Q: What does DFT (PBE) give for ilmenite-type zinc metagermanate [#148] (-2% [1-100] uniaxial strain) (remark: doubtful)?
A: The hole effective mass (harmonic mean over directions) is 1.937 m₀.